First-principles data

γ-TiAl in P4/mmm, -3% uniaxial strain along [001], other dimensions held by r²SCAN+rVV10 -> calculated bandgap energy 0.00 eV [experiment: unstrained TiAl (phase not stated): band gap 0 eV (metallic, no gap)]
HRhSe2 in Pmn2_1, using the HRhS2 cell parameters by mTASK -> calculated bandgap energy 0.29 eV
LaScGa4 in P6/mmm by r²SCAN+SOC -> calculated bandgap energy 0.00 eV
Hg2PCl2 in C2/m by DD-RSH-CAM+SOC -> calculated bandgap energy 2.86 eV